First-principles data

Within r²SCAN, the (10-10) face of hexagonal Sc3InN2 (scandium indium nitride) in P6_3/mmc, no. 194 is found to have a surface energy of 1.31 J/m².

Within r2SCAN+U, hexagonal CaMn2O4 (calcium manganese oxide) in P-6, no. 174 is found to have a formation energy of -2.37 eV per atom.

Within r²SCAN, rhombohedral Ca3Si8H in R-3m, no. 166 is found to have a shear modulus of 50 GPa and a Young's modulus of 121 GPa.

Within r2SCANh, monoclinic Zn8Ta7O24(NSO3) in Pm, no. 6 is found to have a formation energy of -2.31 eV per atom.

Within HSE06+D3, orthorhombic Cs3Mg2ZnSb3 (cesium magnesium zinc antimonide) in Pmmn, no. 59 is found to have a calculated least direct gap of 0.91 eV, a calculated band gap with spin-orbit coupling of 0.57 eV, a density of 4.98 g/cm³ and an energy above competing phases of 2 meV/atom.

rhombohedral Ni3Ga4Sb (nickel gallium antimonide) in R3m, no. 160 was studied in r²SCAN, where its formation energy equals -0.31 eV per atom.

Within r²SCAN, monoclinic La2LuZr4S10 (lanthanum lutetium zirconium sulfide) in C2/m, no. 12 is found to have a bulk modulus of 90 GPa.

Within HSE06, as a correction to r2SCAN, the (001) face of monoclinic Hf2ZrO6 (hafnium zirconium oxide) in P2_1/c, no. 14 (against: InP) is found to have an ionisation energy by HSE06 of 8.30 eV and an electron affinity by HSE06 of 2.91 eV.